{"compound": "amorphous InGaZnO4 (cooled at 270 K/ps)", "system": "O atom (neighbours Zn at 1.90 Å (which has 4 O), Zn at 2.00 Å (4 O), Zn at 2.02 Å (5 O), Zn at 2.10 Å (4 O); 2.6 Å from the defect) at interstitial H (charge -1; as H on metal; nearest metals Zn at 1.7 Å, Zn at 1.7 Å, Zn at 2.4 Å, Zn at 2.5 Å and Zn at 3.0 Å)", "method": "LAK ΔSCF on r²SCAN geometries", "remark": "not checked against measurements; a learned potential made the glass; usually not the lowest form at this charge; without the cell's charged background, about 0.2 eV higher per unit of positive charge", "O 1s chemical shift in binding energy, referenced to the average of all O sites in the defect-free film [eV]": -1.05}